First-principles data

Task: estimate the PBEsol ΔSCF on r2SCAN+rVV10 geometries result for a surface Co atom (bonded to 9 Co, and to C of the adsorbate; level with the adsorbate-free surface's top heavy atom; one of 6 alike) beside reacted GaMe3 (split into CH3Ga (on Co) and 2 × CH3 (on Co)) on clean (0001) surface of cobalt (adsorbate coverage of 1.19 per nm²) (remark: its lab check passed, but had no case like this; other products may be lower; about the mean of a spin-split line).
Answer: core-level Co 2p3/2 binding-energy shift (relative to the substrate's own line) -0.15 eV

Task: estimate the RPBE ΔSCF on r2SCAN+rVV10 geometries result for a surface Co atom (bonded to 7 Si, and to C of the adsorbate; 0.7 Å below the adsorbate-free surface's top heavy atom) beside intact adsorbed CO2 on clean CoSi$_2$(111) surface with Si–Co–Si trilayer termination (adsorbate coverage of 0.91 per nm²) (remark: its lab check passed, but had no case like this).
Answer: core-level Co 2p3/2 binding-energy shift (relative to the substrate's own line) 0.32 eV